Simulation summary

At the DFT (r2SCAN) level, TiTaGaAl [Pmmm, orthorhombic] shows a mean density of states in a window of roughly ±0.2 eV centred on E_F of 0.495 states/eV per atom and an average Fermi velocity of 5.517 10⁵ m/s.

At the vdW-DF3-opt2 level, Hf2VMo2 [R-3m, rhombohedral] (uniaxially strained by +3.6% along [11-20]) shows a mean density of states in a window of roughly ±0.2 eV centred on E_F of 1.127 states/eV per atom.

At the hybrid DFT (HSE06) level, Nb2TiMo [C2/m, monoclinic] shows a mean density of states in a window of roughly ±0.2 eV centred on E_F of 0.912 states/eV per atom and an average Fermi velocity of 5.419 10⁵ m/s.

According to MN12-SX, YPdP [P63/mmc, hexagonal] (remark: doubtful) has a mean density of states in a window of roughly ±0.2 eV centred on E_F of 0.245 states/eV per atom.

At the hybrid DFT (HSE06) level, AuInTe4 [C2/m, monoclinic] (ε_biax = -1.5% in the (001) plane) shows a mean density of states in a window of roughly ±0.2 eV centred on E_F of 0.098 states/eV per atom, an E(ε) − E(0) of 2.320 meV atom⁻¹ and a half-trace of the in-plane stress tensor (compression negative) of -0.792 GPa.

According to rev-vdW-DF2, Ir2ZnGe [Fm-3m] has a mean density of states in a window of roughly ±0.2 eV centred on E_F of 0.392 states/eV per atom, an average Fermi velocity of 3.789 10⁵ m/s, a polycrystalline shear modulus in the Voigt-Reuss-Hill approximation of 43.71 GPa, an isotropic Young's modulus in the Voigt–Reuss–Hill (VRH) scheme of 123.1 GPa, an elastic constant C11 of 258.3 GPa and an elastic constant C12 of 207.7 GPa.

According to TASK, A7 antimony (+1.12% [1-100]/[0001] shear strain) has a mean density of states in a window of roughly ±0.2 eV centred on E_F of 0.033 states/eV per atom.

According to rev-vdW-DF2, TaW3Mo4 [Pmmm, orthorhombic] (ε_biax = -0.75% in the (100) plane) has a mean density of states in a window of roughly ±0.2 eV centred on E_F of 0.522 states/eV per atom.

According to OFR2, TiSnSe4 [C2/m, monoclinic] (under biaxial strain of +2.4% in the (100) plane, other dimensions fixed) has a mean density of states in a window of roughly ±0.2 eV centred on E_F of 0.364 states/eV per atom.

At the DFT-LDA level, Ta2TiSi2C5 [P3m1] shows a mean density of states in a window of roughly ±0.2 eV centred on E_F of 0.329 states/eV per atom.

At the rev-vdW-DF2 level, Ti4RhAg [P4/mmm, tetragonal] shows a mean density of states in a window of roughly ±0.2 eV centred on E_F of 0.604 states/eV per atom.

According to DFT (PBEsol), SrPt2In2 [I4/mmm, tetragonal] has a mean density of states in a window of roughly ±0.2 eV centred on E_F of 0.503 states/eV per atom, a polycrystalline shear modulus in the Voigt-Reuss-Hill approximation of 21.91 GPa, an isotropic Young's modulus in the Voigt–Reuss–Hill (VRH) scheme of 60.93 GPa, an elastic constant C11 of 108.4 GPa, an elastic constant C12 of 73.76 GPa and an elastic constant C13 of 86.85 GPa.

According to MS-B86bl, MgZr2Rh [P4mm] (+1% uniaxial strain along [110]) has a mean density of states in a window of roughly ±0.2 eV centred on E_F of 0.498 states/eV per atom, an average Fermi velocity of 3.936 10⁵ m/s, an E(ε) − E(0) of 0.709 meV atom⁻¹ and a tension-positive uniaxial stress of 1.266 GPa.

According to hybrid DFT (HSE06), Bi3PS2 [Immm, orthorhombic] has a mean density of states in a window of roughly ±0.2 eV centred on E_F of 0.374 states/eV per atom.

According to DFT (PBEsol), Ba2CuZn [R3m, rhombohedral] (at a pressure of 4.5 GPa) has a mean density of states in a window of roughly ±0.2 eV centred on E_F of 0.875 states/eV per atom and an average Fermi velocity of 3.574 10⁵ m/s.

At the r²SCAN+SOC level, KMnSe2 [I-4m2, tetragonal] shows a mean density of states in a window of roughly ±0.2 eV centred on E_F of 0.394 states/eV per atom, a largest local magnetic moment (spin contribution) of 4.055 μ_B and a largest orbital moment magnitude on any atom of 0.024 μ_B.